Calculated properties

Calculations on Ni$_{3}$B (No. 62) (pressurized to 3 GPa) with r2SCAN meta-GGA yield a longest Ni–neighbour distance in the first coordination sphere of 2.023 Å and a dilatation ΔV/V of -1.166 %.
Calculations on AlIn3P4 (P-43m) with SevenNet-l3i5 (machine-learned potential) yield an average volume per atom of 25.0 Å3/atom.
With GGA-PBEsol, we obtain for TiTa$_{3}$Nb$_{2}$C$_{3}$ (No. 8) (+2% (001) biaxial strain) an average volume per atom of 13.8 Å3/atom.
With GGA-PBE, we obtain for Sr$_{2}$AlBiO$_{6}$ (No. 225) (pressurized to 6 GPa) a calculated minimum direct band gap of 0.764 eV.